Computed values

DFT (PBEsol) gives Pt3Ti (I4/mmm, tetragonal) a bulk resistivity at room temperature of 19.6 μΩ-cm.

DFT (PBEsol) gives AlOSc3 (Pmmm, orthorhombic) (on the lattice of Sc3InO) a bulk resistivity at room temperature of 31.0 μΩ-cm.

DFT (PBEsol) gives NbW (Pm-3m, cubic) a bulk resistivity at room temperature of 4.0 μΩ-cm.

DFT (PBEsol) gives C2GeTa4Zn (P-6m2, hexagonal) a bulk resistivity at room temperature of 53.6 μΩ-cm.